DFT results

NbZrHf2S8 (P3m1, No. 156), Br atom occupying a S lattice site (BrS) (site 1 of 8), 1 in every 32 substituted | DFT (PBEsol) | electronic density of states near the Fermi level (within about 0.4 eV) 0.306 states/eV per atom
AlZr2Si2(100) slab (Immm, No. 71), 7.7 Å thick film | BEEF-vdW | electron work function 4.40 eV
Ga2FeSe4 (I-42m, No. 121) | r2SCAN meta-GGA | magnetic moment per atom 0.57 μB/atom
NiMg3O4 (Cmmm, No. 65), neutral Mg vacancy defect (VMg) (site 1 of 2), cell size N_atoms = 32 | r²SCAN+rVV10 | total spin moment ms of the cell 6 μB | largest on-site spin moment 1.494 μB
LaNi3GaB (P-31m), neutral Ga vacancy, 36-atom cell, from the pure elements | r2SCAN meta-GGA (remark: doubtful) | formation enthalpy 0.98 eV
In2Ga4P5Sb (Cm), neutral Ga vacancy (site 2 of 4), 36-atom cell | DFT (PBEsol) | avg. 1NN radial relaxation around the defect (+ outward, − inward) -0.159 angstrom | greatest distance moved by any host atom 0.256 angstrom
GaAgAuSc(110) slab (F-43m, No. 216), 6.9 Å thick film | TM (remark: doubtful: it includes the strain energy of another functional's geometry) | surface energy γ 1.38 J/m²
2H-AlN, Cl atom occupying a N lattice site (ClN), 1 in every 36 substituted | r2SCAN meta-GGA | substitutional energy 8.57 eV